Calculated properties

a-HfO₂ dosed with 7.5 HBr per nm², starting from the bare surface, recoil ejection of Br from the surface, kick along the outward normal to the Br atom, which has no covalent bonds to the surface and lies 2.23 Å below the highest atom, 1.19 nm² cell at 0 K, one trajectory after a recoil of 5.44 eV by r2SCAN molecular dynamics (remark: a learned potential made the glass) -> pull-back force on Br at 14.8 fs 1.02 eV/Å, pull-back force on Br at 29.8 fs 1.17 eV/Å, pull-back force on Br at 44.8 fs 1.17 eV/Å, pull-back force on Br at 61.3 fs 1.06 eV/Å, pull-back force on Br at 79.3 fs 0.87 eV/Å, pull-back force on Br at 98.8 fs 0.72 eV/Å